DFT results

Q: What does transition-state theory on r2SCAN+rVV10 give for the reaction Cl* + aniline → NHPh* + HCl on chlorine-functionalized SiO2(101) in the α-cristobalite phase with 4.9 Cl per nm² (1.63 nm² cell, gas at 10 Pa) (remark: this method missed its lab check on sticking probabilities)?
A: The activation energy for reaction out of the adsorbed state from the Arrhenius equation at 250 °C is 1.06 eV, the log10 of the prefactor of the reaction from the adsorbed state in s⁻¹ at 250 °C is 10.9, the log10 of the first-order rate constant for reaction of the adsorbed species, in s⁻¹, at 250 °C is 0.6, the log kb (base 10, backward reaction, s⁻¹) at 250 °C is 2.2 and the log10 of the reactive sticking coefficient at 250 °C is -12.7.